Formula & Space group & Method & Remark & Result \\
\hline
monoclinic BCaF$_{5}$ & C2/c & r²SCAN & elastically unstable & elastic constant C$_{11}$ 72.9 GPa; elastic constant C$_{12}$ 3.7 GPa; elastic constant C$_{13}$ 32.3 GPa; elastic constant C$_{22}$ 9.3 GPa; elastic constant C$_{23}$ 3.3 GPa; elastic constant C$_{33}$ 51.5 GPa \\
monoclinic C$_{12}$H$_{8}$CuI$_{2}$N$_{2}$O$_{4}$ & P2$_{1}$/c & r2SCAN+rVV10 & - & elastic constant C$_{46}$ -12.6 GPa \\
trigonal AsBaCrO$_{6}$ & P312 & r2SCAN+U & - & elastic constant C$_{11}$ 244 GPa; elastic constant C$_{12}$ 120 GPa; elastic constant C$_{13}$ 54.3 GPa; elastic constant C$_{33}$ 126 GPa; elastic constant C$_{44}$ 35.9 GPa; elastic constant C$_{15}$ -22.1 GPa \\
tetragonal Co$_{2}$MnNPt & P4/mmm & r²SCAN & - & elastic constant C$_{11}$ 373 GPa; elastic constant C$_{12}$ 173 GPa; elastic constant C$_{13}$ 123 GPa; elastic constant C$_{33}$ 324 GPa; elastic constant C$_{44}$ 88.0 GPa; elastic constant C$_{66}$ 111 GPa \\
Zr3Zn4Al2 & C2/m & r²SCAN & - & elastic constant C$_{44}$ 96.4 GPa; elastic constant C$_{55}$ 66.5 GPa; elastic constant C$_{66}$ 93.9 GPa; elastic constant C$_{15}$ -7.4 GPa; elastic constant C$_{25}$ 9.6 GPa; elastic constant C$_{35}$ -17.9 GPa \\
Zr2Ni7 & C2/m & r²SCAN & - & elastic constant C$_{44}$ 79.1 GPa; elastic constant C$_{55}$ 61.9 GPa; elastic constant C$_{66}$ 83.4 GPa; elastic constant C$_{15}$ -15.8 GPa; elastic constant C$_{25}$ 26.1 GPa; elastic constant C$_{35}$ -3.6 GPa \\
tetragonal F$_{4}$K$_{2}$O$_{2}$Te & I4/m & r²SCAN & - & elastic constant C$_{11}$ 28.8 GPa; elastic constant C$_{12}$ 11.7 GPa; elastic constant C$_{13}$ 12.5 GPa; elastic constant C$_{33}$ 35.1 GPa; elastic constant C$_{44}$ 7.6 GPa; elastic constant C$_{66}$ 7.7 GPa \\
PtAuF6 & P-1 & r²SCAN & - & elastic constant C$_{45}$ -4.4 GPa; elastic constant C$_{46}$ -7.3 GPa; elastic constant C$_{56}$ 7.3 GPa \\
YCr(PO4)2 & P-3m1 & r2SCAN+U & - & elastic constant C$_{11}$ 238 GPa; elastic constant C$_{12}$ 96.8 GPa; elastic constant C$_{13}$ 80.2 GPa; elastic constant C$_{33}$ 203 GPa; elastic constant C$_{44}$ 65.6 GPa; elastic constant C$_{14}$ 36.6 GPa \\
monoclinic Ga$_{2}$O$_{7}$Ti$_{2}$ & P2$_{1}$/c & r²SCAN & - & elastic constant C$_{11}$ 213 GPa; elastic constant C$_{12}$ 78.4 GPa; elastic constant C$_{13}$ 56.3 GPa; elastic constant C$_{22}$ 178 GPa; elastic constant C$_{23}$ 43.5 GPa; elastic constant C$_{33}$ 167 GPa \\
hexagonal AgCeSn & P6$_{3}$mc & r²SCAN & - & elastic constant C$_{11}$ 134 GPa; elastic constant C$_{12}$ 55.8 GPa; elastic constant C$_{13}$ 40.6 GPa; elastic constant C$_{33}$ 83.5 GPa; elastic constant C$_{44}$ 48.0 GPa \\
orthorhombic NO$_{3}$Sr$_{2}$Ta & Immm & r²SCAN & - & elastic constant C$_{44}$ 66.8 GPa; elastic constant C$_{55}$ 66.4 GPa; elastic constant C$_{66}$ 85.8 GPa \\
tetragonal CuPt$_{4}$Sc$_{5}$ & P4/mmm & r²SCAN & - & elastic constant C$_{11}$ 185 GPa; elastic constant C$_{12}$ 119 GPa; elastic constant C$_{13}$ 110 GPa; elastic constant C$_{33}$ 187 GPa; elastic constant C$_{44}$ 53.2 GPa; elastic constant C$_{66}$ 56.5 GPa \\
monoclinic Se$_{9}$V$_{2}$ & C2/c & r2SCAN+rVV10 & - & elastic constant C$_{46}$ 2.6 GPa \\
monoclinic Cs$_{3}$GdO$_{8}$P$_{2}$ & P2$_{1}$ & r²SCAN & - & elastic constant C$_{44}$ 18.3 GPa; elastic constant C$_{55}$ 16.0 GPa; elastic constant C$_{66}$ 16.0 GPa; elastic constant C$_{15}$ -3.2 GPa; elastic constant C$_{25}$ 0.8 GPa; elastic constant C$_{35}$ -0.3 GPa \\
Mn2RhIr6 & C2/m & r²SCAN & - & elastic constant C$_{11}$ 429 GPa; elastic constant C$_{12}$ 180 GPa; elastic constant C$_{13}$ 192 GPa; elastic constant C$_{22}$ 442 GPa; elastic constant C$_{23}$ 205 GPa; elastic constant C$_{33}$ 451 GPa \\
CoV5(PO4)6 & P1 & r2SCAN+U & - & elastic constant C$_{11}$ 160 GPa; elastic constant C$_{12}$ 122 GPa; elastic constant C$_{13}$ 106 GPa; elastic constant C$_{22}$ 204 GPa; elastic constant C$_{23}$ 119 GPa; elastic constant C$_{33}$ 229 GPa \\
triclinic Co$_{2}$O$_{7}$P$_{2}$ & P$\bar{1}$ & r2SCAN+U & - & elastic constant C$_{44}$ 73.3 GPa; elastic constant C$_{55}$ 72.6 GPa; elastic constant C$_{66}$ 79.8 GPa; elastic constant C$_{14}$ -8.5 GPa; elastic constant C$_{15}$ 9.2 GPa; elastic constant C$_{16}$ 3.6 GPa \\
α-Mn2V2O7 & P-1 & r2SCAN+U & - & elastic constant C$_{24}$ -3.6 GPa; elastic constant C$_{25}$ -5.6 GPa; elastic constant C$_{26}$ -5.2 GPa; elastic constant C$_{34}$ 2.1 GPa; elastic constant C$_{35}$ -6.0 GPa; elastic constant C$_{36}$ -1.9 GPa \\
monoclinic Ba$_{2}$Bi$_{2}$O$_{5}$ & P2$_{1}$/c & r²SCAN & - & elastic constant C$_{44}$ 33.6 GPa; elastic constant C$_{55}$ 18.9 GPa; elastic constant C$_{66}$ 22.9 GPa; elastic constant C$_{15}$ -6.8 GPa; elastic constant C$_{25}$ -11.0 GPa; elastic constant C$_{35}$ 6.4 GPa \\
hexagonal InNi$_{2}$Y & P6$_{3}$/mmc & r²SCAN & - & elastic constant C$_{11}$ 167 GPa; elastic constant C$_{12}$ 97.1 GPa; elastic constant C$_{13}$ 64.4 GPa; elastic constant C$_{33}$ 111 GPa; elastic constant C$_{44}$ 42.7 GPa \\
Y6SbP2S3 & C2/m & r²SCAN & - & elastic constant C$_{44}$ 84.1 GPa; elastic constant C$_{55}$ 47.3 GPa; elastic constant C$_{66}$ 45.0 GPa; elastic constant C$_{15}$ 17.4 GPa; elastic constant C$_{25}$ -9.0 GPa; elastic constant C$_{35}$ -6.5 GPa \\
monoclinic Ba$_{2}$P$_{3}$Zn$_{2}$ & C2/m & r2SCAN+rVV10 & - & elastic constant C$_{11}$ 118 GPa; elastic constant C$_{12}$ 27.2 GPa; elastic constant C$_{13}$ 24.7 GPa; elastic constant C$_{22}$ 109 GPa; elastic constant C$_{23}$ 36.7 GPa; elastic constant C$_{33}$ 83.2 GPa \\
triclinic MnO$_{6}$V$_{2}$Zr & P1 & r2SCAN+U & - & elastic constant C$_{45}$ 0.4 GPa; elastic constant C$_{46}$ 2.1 GPa; elastic constant C$_{56}$ -0.1 GPa \\
hexagonal AuGe$_{2}$In$_{3}$Sr$_{3}$ & P$\bar{6}$2m & r²SCAN & - & elastic constant C$_{11}$ 87.8 GPa; elastic constant C$_{12}$ 30.5 GPa; elastic constant C$_{13}$ 29.7 GPa; elastic constant C$_{33}$ 102 GPa; elastic constant C$_{44}$ 42.7 GPa \\
rhombohedral CV$_{2}$Zn & R3m & r²SCAN & - & elastic constant C$_{11}$ 320 GPa; elastic constant C$_{12}$ 115 GPa; elastic constant C$_{13}$ 100 GPa; elastic constant C$_{33}$ 291 GPa; elastic constant C$_{44}$ 97.8 GPa; elastic constant C$_{14}$ -12.3 GPa \\
CuAu2SnTe4 & I-42m & r2SCAN+rVV10 & - & elastic constant C$_{11}$ 68.2 GPa; elastic constant C$_{12}$ 52.1 GPa; elastic constant C$_{13}$ 53.5 GPa; elastic constant C$_{33}$ 74.2 GPa; elastic constant C$_{44}$ 22.6 GPa; elastic constant C$_{66}$ 18.6 GPa \\
monoclinic BaGa$_{2}$O$_{6}$Te & C2/c & r²SCAN & - & elastic constant C$_{44}$ 28.4 GPa; elastic constant C$_{55}$ 41.8 GPa; elastic constant C$_{66}$ 52.9 GPa; elastic constant C$_{15}$ 14.4 GPa; elastic constant C$_{25}$ -3.8 GPa; elastic constant C$_{35}$ 12.0 GPa \\
orthorhombic BaN$_{8}$OSi$_{6}$ & Imm2 & r²SCAN & - & elastic constant C$_{44}$ 74.8 GPa; elastic constant C$_{55}$ 139 GPa; elastic constant C$_{66}$ 96.5 GPa \\
orthorhombic GaLaSi & Pmma & r²SCAN & - & elastic constant C$_{44}$ 65.6 GPa; elastic constant C$_{55}$ 59.7 GPa; elastic constant C$_{66}$ 60.3 GPa \\
CrO2F2 & P21/c & r2SCAN+rVV10 & - & elastic constant C$_{11}$ 28.5 GPa; elastic constant C$_{12}$ 9.0 GPa; elastic constant C$_{13}$ 18.3 GPa; elastic constant C$_{22}$ 33.4 GPa; elastic constant C$_{23}$ 11.4 GPa; elastic constant C$_{33}$ 67.2 GPa \\
tetragonal Pt$_{5}$Rh$_{4}$Ru & P4/mmm & r²SCAN & - & elastic constant C$_{11}$ 443 GPa; elastic constant C$_{12}$ 167 GPa; elastic constant C$_{13}$ 200 GPa; elastic constant C$_{33}$ 341 GPa; elastic constant C$_{44}$ 147 GPa; elastic constant C$_{66}$ 101 GPa \\